Calculated properties

## Ti<sub>2</sub>Pt<sub>12</sub>ZnGa [I4/mmm]
AM05 results
remark: doubtful: it includes the strain energy of another functional's geometry
mixing energy relative to TiPt<sub>6</sub>Ga and TiPt<sub>6</sub>Zn in the P4/mmm structure: -1.846 meV atom⁻¹